Ga₃AlN₃As in Cm, silicon at the gallium position (Si_Ga) (next to 4 N), 8.33% Si by DFT-r2SCAN -> cell parameter a 12.40 Å, lattice constant b 3.362 Å, cell parameter along the c axis 5.874 Å, average of the 4 shortest interatomic distances from the doping site 1.860 Å, change in average atomic volume -0.458 %